| Crystal | System | Functional | Remark | Reaction energy with the products still adsorbed, referenced to the separated reactants [eV] | Reaction energy from the separated reactants to the separated products [eV] | ΔE_des (gaseous product) [eV] |
|---|---|---|---|---|---|---|
| a-Ta₂O₅ with an OH site density of 4.7 sites/nm² | reaction O-H* + Hf(MeCp)2Me2 → O-Hf(MeCp)Me2* + MeCpH (Hf(MeCp)2Me2 = dimethylbis(methylcyclopentadienyl)hafnium), A = 1.27 nm² per cell | ωB97M-V//r2SCAN+rVV10 | not checked against measurements; one patch of a glass that a learned potential made; the slab has a lower form | -1.47 | -0.71 | 0.76 |